rigid-ion Morse (force field) predicts that BaSr2NiO4 (C2/c) (at 5 GPa) has a min. optical phonon freq. at Γ (imag. as negative) of -45.22 cm-1.
MACE-MPA-0 (machine-learned potential) gives NiB₄ (R3̄m, No. 166) (-2% biaxial strain in the (0001) plane) a min. optical phonon freq. at Γ (imag. as negative) of 212.7 cm-1.